[PBE] PbAl2HfO6 [Imm2, #44]: volume per atom = 10.9 A^3/atom
[MACE-MPA-0 (machine-learned potential)] HfZrCN [P-6m2, #187], (0001) in-plane biaxial strain of -1%: volume per atom = 12.3 A^3/atom
[r2SCAN+D3(BJ)] Y2Bi2Se3Te3 [Cm, #8], (100) in-plane biaxial strain of -3%: theoretical minimum vertical band gap = 1.335 eV
[revPBE] MoReTe4 [P-6m2, #187]: density of electronic states g(E) within roughly 0.2 eV on either side of the Fermi level = 0.493 states/eV per atom, spin polarization near E_F = 41.78 %, maximum atom-resolved spin moment = 0.591 μ_B
[LDA] K4ZnBiAs [R3m], +1% biaxial strain in the (10-10) plane: theoretical minimum vertical band gap = 0.350 eV
[r²SCAN] LuCoTeSe [P3m1]: density of electronic states g(E) within roughly 0.2 eV on either side of the Fermi level = 0.686 states/eV per atom, mean magnitude of the group velocity on the Fermi surface = 3.283 10⁵ m/s
[PBEsol] Pd2Au3Ag [C2/m, #12], (001) in-plane biaxial strain of +1%: density of electronic states g(E) within roughly 0.2 eV on either side of the Fermi level = 0.344 states/eV per atom, mean biaxial stress (tension positive) = 2.288 GPa
[RPBE] PbAl2SnO6 [R32, #155]: density of electronic states g(E) within roughly 0.2 eV on either side of the Fermi level = 0.048 states/eV per atom